Calculated properties

1. silicon vacancy near the interface of HfO2/SiO2 on Si0.75Ge0.25(001) coherently strained to Si, Si0.75Ge0.25 side of interface 4 (lower (001) face, against SiO2), 4.5 Å deep, coordinated by 1 Ge + 3 Si: DFT-HSE06 (remark: one site in one model) net spin moment (charge state -2) 0.00 μB, shortest distance across the vacancy, Si-Ge (charge state -2) 2.82 Å
2. V_O + 2H defect close to the Al2O3/GaN(0001) interface, 2.7 Å into amorphous Al2O3 from interface 1 (Ga face, (0001), of GaN): DFT-HSE06 (remark: one site in one model) net spin moment (charge state +2) 0.00 μB
3. single B atom on suspended monolayer h-BN with a tetravacancy formed by removing one N and its three nearest neighbours, its 6 edge atoms substituted by O, at the maximum of the minimum-energy path through the sheet: rev-vdW-DF2 on r2SCAN+rVV10 geometries (remark: the top is that of leaving the landing site, not of the opening itself; changing places with one of the sheet's atoms may be far easier) net spin moment 1 μB
4. H_i near the interfaces of HfO2 with a SiO2 interlayer on Si(110), 1.2 Å into the Si from interface 1, the upper (110) face of Si against SiO2, bonded to 1 O at charge +1, bonded to 1 Si at charge -1: DFT-HSE06 (remark: one site in one model; its depth differs with its charge) net spin moment (charge state +1) 0.00 μB, length of the H atom's shortest bond, to O (charge state +1) 0.966 Å, intrinsic atomic orbital (IAO) charge of the H atom (charge state +1) 0.43 e
5. V_O + H near the interface of a-Al2O3 on a-SiO2, within non-crystalline Al2O3, 0.5 Å from interface no. 2: DFT-HSE06 (remark: one site in one model; the passivant doesn't stay bonded at the defect; its depth differs with its charge) net spin moment (charge state +3) 0.00 μB, length of the H atom's shortest bond, to O (charge state +3) 0.984 Å, intrinsic atomic orbital (IAO) charge of the H atom (charge state +3) 0.43 e
6. a regular Ge-Ge bond with added 2 F near the interface of nitrided GeO2 on Ge(001), 1.1 Å into the Ge from interface 2: DFT-HSE06 (remark: one site in one model) net spin moment (charge state -2) 0.00 μB
7. interstitial O atom in the vicinity of the a-ZrO2/a-Al2O3 interface, inside the amorphous Al2O3 film, 2.6 Å off interface 2, +2 state bonded to 2 aluminum and 1 oxygen, -2 state bonded to 3 aluminum: DFT-HSE06 (remark: one site in one model) net spin moment (charge state +1) 1 μB, length of the O atom's shortest bond, to O (charge state +1) 1.351 Å, intrinsic atomic orbital (IAO) charge of the O atom (charge state +1) -0.39 e, largest Hirshfeld spin of one atom, on O (charge state +1) 0.58 μB
8. near-interface H interstitial at Si3N4 on GaN(1-100), 4.6 Å inside a-Si3N4 from interface 2, coordinated by 1 N (q = +1) or 1 Si (q = -1): DFT-HSE06 (remark: one site in one model) net spin moment (charge state -1) 0.00 μB, length of the H atom's shortest bond, to Si (charge state -1) 1.523 Å, intrinsic atomic orbital (IAO) charge of the H atom (charge state -1) -0.27 e